* CsGdZnTe3 (Cmcm): r²SCAN ρ 5.46 g/cm^3, cohesive energy 3.47 eV/atom [expt.: density = 5.679 g/cm³ (orthorhombic, 153 K, calculated from X-ray cell)]
* cadmium pyrovanadate (No. 2): r²SCAN ρ 5.17 g/cm^3, decomposition energy ΔE$_{d}$ (compound minus competing phases) 6 meV atom⁻¹, cohesive energy 5.00 eV/atom
* lanthanum stannate (No. 11): r²SCAN+rVV10 ρ 5.60 g/cm^3, decomposition energy ΔE$_{d}$ (compound minus competing phases) 292 meV atom⁻¹, cohesive energy 5.80 eV/atom
* BaPd2As2 (I4/mmm): r²SCAN ρ 7.82 g/cm^3, decomposition energy ΔE$_{d}$ (compound minus competing phases) -15 meV atom⁻¹, cohesive energy 4.05 eV/atom, D(E$_{F}$) 0.40 per eV per atom
* LiScCuAl (No. 216): r²SCAN ρ 3.93 g/cm^3, decomposition energy ΔE$_{d}$ (compound minus competing phases) -18 meV atom⁻¹, cohesive energy 3.66 eV/atom, D(E$_{F}$) 0.08 per eV per atom
* CuZn(OH)$_{3}$Cl (No. 11): r²SCAN+U+rVV10 ρ 3.66 g/cm^3, decomposition energy ΔE$_{d}$ (compound minus competing phases) 1 meV atom⁻¹
* SrAu$_{2}$As$_{4}$ (No. 70): r²SCAN ρ 7.40 g/cm^3, decomposition energy ΔE$_{d}$ (compound minus competing phases) 32 meV atom⁻¹, cohesive energy 3.31 eV/atom
* GaSnO$_{3}$ (No. 162): r²SCAN ρ 5.34 g/cm^3, decomposition energy ΔE$_{d}$ (compound minus competing phases) 147 meV atom⁻¹, cohesive energy 4.66 eV/atom